Computed values

DFT-r2SCAN run on ordered Sc2Mg0.75Zn0.25Ga (Pm-3m) finished: calculated Eg = 0.00 eV
DFT-HSE06 run on NbNiGe (I4/mmm), (001) surface, 19.3 Å film finished: calculated Eg = 0.00 eV
DFT-r2SCAN run on NiCuCo2P2 (P-4m2) finished: calculated Eg = 0.00 eV
DFT (LDA) run on Ag5PO4Se (P4/nmm), Si(P) defect, 1 in 4 (remark: doubtful: it includes the strain energy of another functional's geometry) finished: ΔE_sub = -0.20 eV